Computed values

According to DFT (r2SCAN), hexagonal tantalum disulfide (TaS2) (P63/mmc, no. 194) has an asymptotic Curie temperature of 158 K.

At the DFT (r2SCAN) level, orthorhombic CoK2O3 (Cmcm, no. 63) shows an antiferromagnetic ordering temperature of 41 K, a mean-field ordering temperature of 79 K, an asymptotic Curie temperature of -83 K, a total magnon bandwidth W_mag of 14 meV, a largest spin-wave velocity of 5.9 km/s and a slowest spin-wave velocity vsw of 1.9 km/s.

According to DFT (r2SCAN), CaAuAl6 (P4/mmm) has a modulus of the gold nuclear quadrupole coupling e²Qq/h of 3.44 MHz and a highest nuclear quadrupole resonance frequency of gold of 1.72 MHz.

According to r2SCAN+rVV10, orthorhombic La4SbAs2 (Cmcm, no. 63) has a plasma frequency of 1.83 eV, a root-mean-square Fermi velocity of 2.53 ×10⁵ m/s, a bulk resistivity × electron mean free path of 39.3 ×10⁻¹⁶ Ω m², a lowest plasma frequency ωp of 1.17 eV, a maximum plasma frequency of 2.25 eV and a ρ0λ along the best axis of 26.1 ×10⁻¹⁶ Ω m².

According to r2SCAN+rVV10, orthorhombic Hg2MgS3 (Cmc21, no. 36) has an rms displacement u_rms of Mg along [100] at T = 298 K of 0.129 angstrom, a square root of the b-axis mean-square displacement of Mg at 298 K of 0.128 angstrom, an rms thermal displacement of Mg atoms parallel to c at 298 K of 0.130 angstrom, an rms displacement u_rms of Hg along [100] at T = 298 K of 0.180 angstrom, a square root of the b-axis mean-square displacement of Hg at 298 K of 0.181 angstrom and an rms thermal displacement of Hg atoms parallel to c at 298 K of 0.188 angstrom.

According to DFT (r2SCAN), orthorhombic HgYCsF6 (Imma, no. 74) has an electric field gradient Vzz at Hg of -17.9 ×10²¹ V/m², an electric field gradient asymmetry η at the mercury nucleus of 0.77, a modulus of the mercury nuclear quadrupole coupling e²Qq/h of 168 MHz and a highest nuclear quadrupole resonance frequency of mercury of 91.7 MHz.

According to DFT (r2SCAN), TiNbRhAu (P4mm) has a modulus of the gold nuclear quadrupole coupling e²Qq/h of 190 MHz and a highest nuclear quadrupole resonance frequency of gold of 94.9 MHz.

At the r2SCAN with HSE06 band edges level, the point defect Cl(O) in trigonal InGeO3 (P-31m, no. 162) (in the growth that favours it most) shows a formation energy (EF = Eg/2) of 0.42 eV.

According to r2SCAN+rVV10, monoclinic NH4NaPO3F·H2O (Pc, no. 7) has an rms displacement u_rms of H along [100] at T = 298 K of 0.189 angstrom, a square root of the b-axis mean-square displacement of H at 298 K of 0.194 angstrom, an rms thermal displacement of H atoms parallel to c at 298 K of 0.186 angstrom, an rms displacement u_rms of F along [100] at T = 298 K of 0.110 angstrom, a square root of the b-axis mean-square displacement of F at 298 K of 0.172 angstrom and an rms thermal displacement of F atoms parallel to c at 298 K of 0.151 angstrom.

According to hybrid DFT (HSE06), Ba2CoN2 (I4/mmm) has a calculated minimum direct energy gap of 1.86 eV.

At the DFT (r2SCAN) level, AgCuAl2S4 (I-42m) (remark: signs depend on the cell's orientation) shows a r63^ion of 0.25 pm/V and a r41^ion of 0.69 pm/V.

At the HSE06 + SOC level, electrons in orthorhombic Pd2Y3Si3 (Cmcm, no. 63) shows a 300 K Seebeck coefficient when doped to 1e+21 carriers per cubic centimeter of 3 μV/K.